Computed values

Q: What does HSE06 give for a neutral palladium antisite on the germanium site in Pd4Ge [No. 65] (cell size N_atoms = 30)?
A: The density of states within about 0.4 eV of the Fermi energy is 0.394 states/eV per atom.

Task: estimate the r2SCAN result for potassium-site rubidium in AuK2Br4 [No. 123] (substituted fraction x = 1/8).
Answer: density of states within about 0.4 eV of the Fermi energy 0.314 states/eV per atom

Task: estimate the PBEsol result for a neutral barium self-interstitial in MoBaSbO6 [No. 149] (cell size N_atoms = 27).
Answer: density of states within about 0.4 eV of the Fermi energy 0.205 states/eV per atom

Q: What does HSE06 give for a neutral vacancy on the platinum sublattice (next to 11 Pt and 1 Te) in Pt8Te [No. 139] (cell size N_atoms = 27)?
A: The density of states within about 0.4 eV of the Fermi energy is 0.675 states/eV per atom.

Task: estimate the r2SCAN result for Co substituting for Rh in V6RhPt [Pm-3] (1 in 4).
Answer: density of states within about 0.4 eV of the Fermi energy 1.070 states/eV per atom

Q: What does r2SCAN give for a neutral vacancy on the ruthenium sublattice in Zn2CuRu [No. 123] (cell size N_atoms = 32)?
A: The density of states within about 0.4 eV of the Fermi energy is 0.360 states/eV per atom.

Q: What does HSE06 give for silver-site lead (site 6 of 7) in Sn3Ag7Pd5Sb [No. 6] (substituted fraction x = 1/14)?
A: The density of states within about 0.4 eV of the Fermi energy is 0.301 states/eV per atom.

Task: estimate the r2SCAN result for nickel-site germanium (site 2 of 3) in Ni3Co3Fe4Mn2 [No. 6] (substituted fraction x = 1/12).
Answer: density of states within about 0.4 eV of the Fermi energy 0.810 states/eV per atom, spin polarisation of the electronic states near the Fermi level -48.17 %, total magnetic moment per cell 95.41 μ_B and maximum atom-resolved spin moment 3.318 μ_B

Q: What does HSEsol+SOC give for aluminum-site platinum in aluminum diboride (AlB2) [No. 191] (substituted fraction x = 1/24)?
A: The density of states within about 0.4 eV of the Fermi energy is 0.114 states/eV per atom.

Q: What does SG4 give for a neutral vacancy on the titanium sublattice in GaZn2Ir4Ti [No. 123] (cell size N_atoms = 32)?
A: The density of states within about 0.4 eV of the Fermi energy is 0.402 states/eV per atom.

Q: What does r2SCAN give for Pd2La3Ge4 [No. 12]?
A: The density of states within about 0.4 eV of the Fermi energy is 0.518 states/eV per atom.

Q: What does HISS give for ordered Ba0.125Ca0.875Pb2 [No. 6]?
A: The density of states within about 0.4 eV of the Fermi energy is 0.324 states/eV per atom.

Task: estimate the PBEsol result for chromium-site nickel in WTiCrN3 [No. 156] (substituted fraction x = 1/4).
Answer: density of states within about 0.4 eV of the Fermi energy 0.509 states/eV per atom, spin polarisation of the electronic states near the Fermi level 9.84 %, total magnetic moment per cell 2.447 μ_B and maximum atom-resolved spin moment 0.674 μ_B

Task: estimate the r2SCAN result for germanium-site silicon in Sc4Ge3 [No. 220] (substituted fraction x = 1/12) (remark: doubtful: the average over energy may be far from the value at the Fermi level itself, and can even change the other way).
Answer: density of states within about 0.4 eV of the Fermi energy 0.475 states/eV per atom

Task: estimate the HSE06 result for Ba8Sb5Te [I-4].
Answer: density of states within about 0.4 eV of the Fermi energy 0.651 states/eV per atom

Task: estimate the HSE06 result for manganese-site zirconium in CrB-type manganese monoboride (substituted fraction x = 1/12).
Answer: density of states within about 0.4 eV of the Fermi energy 0.316 states/eV per atom, spin polarisation of the electronic states near the Fermi level -17.95 %, total magnetic moment per cell 35.24 μ_B and maximum atom-resolved spin moment 3.517 μ_B

Q: What does r2SCAN give for Sr2Ni2S5O [Amm2]?
A: The density of states within about 0.4 eV of the Fermi energy is 0.400 states/eV per atom.

Task: estimate the r2SCAN result for V3MnIr4 [Cmmm] (remark: doubtful).
Answer: density of states within about 0.4 eV of the Fermi energy 0.706 states/eV per atom, spin polarisation of the electronic states near the Fermi level -23.09 % and maximum atom-resolved spin moment 3.337 μ_B

Q: What does PBEsol give for ordered V2Mo0.25W0.75Ni [No. 139]?
A: The density of states within about 0.4 eV of the Fermi energy is 1.188 states/eV per atom and the max. Γ phonon freq. (computed cell) is 336.5 cm⁻¹.

Q: What does HSE06 give for rhodium-site platinum (next to 8 Al and 6 Ni) in Al2NiRh [No. 123] (16.7% Pt substitution) (remark: doubtful: the cells may differ in a second way, such as a distortion that only some of them made, so their differences needn't come from the stated change)?
A: The density of states within about 0.4 eV of the Fermi energy is 0.348 states/eV per atom.

Task: estimate the MS-B86bl result for HfBe2 [No. 191].
Answer: density of states within about 0.4 eV of the Fermi energy 0.552 states/eV per atom

Task: estimate the PBEsol result for neutral interstitial hydrogen in TaZr5Si4 [No. 83] (cell size N_atoms = 30).
Answer: density of states within about 0.4 eV of the Fermi energy 0.544 states/eV per atom

Q: What does WC give for yttrium-site lanthanum in In3AuNi2Y3 [No. 157] (substituted fraction x = 1/9)?
A: The density of states within about 0.4 eV of the Fermi energy is 0.630 states/eV per atom.

Q: What does LDA+U give for a 2D sheet of UNI (remark: doubtful)?
A: The density of states within about 0.4 eV of the Fermi energy is 0.064 states/eV per atom and the spin polarisation of the electronic states near the Fermi level is 99.72 %.

Q: What does r²SCAN+SOC give for indium-site lead in InZr5 [No. 189] (substituted fraction x = 1/6)?
A: The density of states within about 0.4 eV of the Fermi energy is 0.930 states/eV per atom.

Q: What does TPSS give for CoPd3Zr2Si4 [C222]?
A: The density of states within about 0.4 eV of the Fermi energy is 0.489 states/eV per atom, the spin polarisation of the electronic states near the Fermi level is 2.95 % and the maximum atom-resolved spin moment is 0.875 μ_B.

Q: What does r2SCAN give for arsenic-site tin in CoCuAs [No. 129] (substituted fraction x = 1/8)?
A: The density of states within about 0.4 eV of the Fermi energy is 0.576 states/eV per atom.

Task: estimate the PBEsol result for a neutral V-on-Ru antisite in V2MoRu [P4/mmm] (32-atom cell).
Answer: density of states within about 0.4 eV of the Fermi energy 0.634 states/eV per atom

Q: What does r2SCAN give for a neutral vacancy on the chromium sublattice in Pt6CrHf [No. 123] (cell size N_atoms = 32)?
A: The density of states within about 0.4 eV of the Fermi energy is 0.822 states/eV per atom, the spin polarisation of the electronic states near the Fermi level is 29.64 %, the total magnetic moment per cell is 9.005 μ_B and the maximum atom-resolved spin moment is 3.359 μ_B.

Task: estimate the HSE06 result for La2Cu3Si [P63/mmc].
Answer: density of states within about 0.4 eV of the Fermi energy 0.322 states/eV per atom

Q: What does mBEEF give for AlPd5Hf [No. 123] (remark: doubtful)?
A: The density of states within about 0.4 eV of the Fermi energy is 0.208 states/eV per atom.

Task: estimate the PBEsol result for P substituting for N in CsBiN [C2/m] (1 in 8).
Answer: density of states within about 0.4 eV of the Fermi energy 0.525 states/eV per atom